DFT results

MS-B86bl run on Rh2Pd2SbAs (P4mm), +1% uniaxial strain along [110] finished: density of states within about 0.2 eV of the Fermi energy = 0.160 states/eV per atom
r2SCAN run on AlNb₂Ru₅ (Pmmm, orthorhombic), on the lattice of Nb2Ru5Co finished: density of states within about 0.2 eV of the Fermi energy = 0.884 states/eV per atom
HSE06 run on Y3Tl (Pm-3m), +1.5% biaxial strain in the (111) plane finished: density of states within about 0.2 eV of the Fermi energy = 1.362 states/eV per atom, average Fermi velocity = 2.571 10⁵ m/s, strain energy E_s = 3.087 meV atom⁻¹, average in-plane stress (tensile positive) = 1.268 GPa
r2SCAN-L run on CuPt₄Ti (F4̄3m, cubic) finished: density of states within about 0.2 eV of the Fermi energy = 0.559 states/eV per atom
PBEsol run on Sn₂TaTi₃ (P3̄m1, trigonal) finished: density of states within about 0.2 eV of the Fermi energy = 0.750 states/eV per atom, G_H = 56.06 GPa, Young's modulus E in the Hill approximation = 148.2 GPa, C11 = 220.4 GPa, C12 = 115.1 GPa, C13 = 82.57 GPa
r2SCAN run on AlCu₄Pt₂ (R3m, rhombohedral), on the lattice of Ni2Cu4Al finished: density of states within about 0.2 eV of the Fermi energy = 0.319 states/eV per atom
r2SCAN run on Co₃CuTaTi (R3m, rhombohedral), +2.4% uniaxial strain along [0001] finished: density of states within about 0.2 eV of the Fermi energy = 1.235 states/eV per atom, strain energy E_s = 6.994 meV atom⁻¹, σ (uniaxial, tension positive) = 7.121 GPa
SCAN+rVV10 run on AlCaIrTi (P4/nmm, tetragonal), -1.5% biaxial strain in the (110) plane (remark: doubtful: the average over energy may be far from the value at the Fermi level itself, and can even change the other way) finished: density of states within about 0.2 eV of the Fermi energy = 0.295 states/eV per atom
PBEsol run on TaNbMn2Ni4 (P4/mmm) finished: density of states within about 0.2 eV of the Fermi energy = 0.701 states/eV per atom, spin polarization P close to the Fermi level = -30.21 %, highest spin magnetic moment among all atomic sites = 2.096 μ_B
PBEsol run on TiNi2Pt (P4/mmm), -1.5% biaxial strain in the (001) plane (remark: doubtful: the average over energy may be far from the value at the Fermi level itself, and can even change the other way) finished: density of states within about 0.2 eV of the Fermi energy = 0.262 states/eV per atom
r2SCAN run on InPtSi (P4/nmm, tetragonal) finished: density of states within about 0.2 eV of the Fermi energy = 0.294 states/eV per atom
r2SCAN run on D019 Ir₃Mo, -1.5% biaxial strain in the (0001) plane (remark: doubtful: the average over energy may be far from the value at the Fermi level itself, and can even change the other way) finished: density of states within about 0.2 eV of the Fermi energy = 0.562 states/eV per atom
r2SCAN run on Hf₃N₄Zr₂ (C2/m, monoclinic), at 7.5 GPa finished: density of states within about 0.2 eV of the Fermi energy = 0.332 states/eV per atom
r2SCAN run on TaAg3 (P4/nmm) finished: density of states within about 0.2 eV of the Fermi energy = 0.424 states/eV per atom
r2SCAN run on Au₃Ni₃Sn₂ (Pm, monoclinic), -0.8% biaxial strain in the (001) plane finished: density of states within about 0.2 eV of the Fermi energy = 0.490 states/eV per atom, strain energy E_s = 0.359 meV atom⁻¹, average in-plane stress (tensile positive) = -0.759 GPa
HSE06 run on InZr₂ (Cmcm, orthorhombic) finished: density of states within about 0.2 eV of the Fermi energy = 0.614 states/eV per atom